We ran DFT (LDA) on Pt8NiAg (P2/m) and found that its net magnetic moment is 0.08 μB per atom.
We ran PBEsol+SOC on monoclinic PtPdFe2Mn2 (P2/m) (with the lattice vectors of Mn2Fe2PdNi) and found that its net magnetic moment is 2.09 μB per atom.
We ran DFT-PBEsol on orthorhombic V2Sn2CGe3 (Pmm2) and found that its net magnetic moment is 0.05 μB per atom.
We ran MS1 on rhombohedral AuNi4 (R-3m) (under an applied pressure of 4 GPa) and found that its net magnetic moment is 0.62 μB per atom.
We ran DFT (LDA) on rhombohedral NiCdC2O6 (R-3) (-1% biaxial strain parallel to (0001)) and found that its net magnetic moment is 0.20 μB per atom.
When tetragonal PbMnAg2Te4 (I-42m) is calculated with DFT-HSE06, the net magnetic moment is 0.62 μB per atom.
We ran DFT-r2SCAN on tetragonal Cu4FeS4 (I-42m) (uniaxially strained by +2% along [001]) and found that its net magnetic moment is 0.44 μB per atom.
When orthorhombic GaInAlCo4Ge (Pmm2) is calculated with DFT-r2SCAN, the net magnetic moment is 0.30 μB per atom.
When L10 MnPd (P4/mmm) (-0.75% uniaxial strain along [110]) is calculated with DFT-HSE06, the net magnetic moment is 0.00 μB per atom.
We ran DFT-HSE06 on tetragonal VBa2S2Se2 (I4/mmm) (with the lattice vectors of Ba2TaS2Se2) and found that its net magnetic moment is 0.14 μB per atom.
We ran PBEsol+SOC on VPd3 (Fmmm) and found that its net magnetic moment is 0.12 μB per atom.
We ran WC on D03 GaFe3 (under an applied pressure of 2 GPa) and found that its net magnetic moment is 1.54 μB per atom.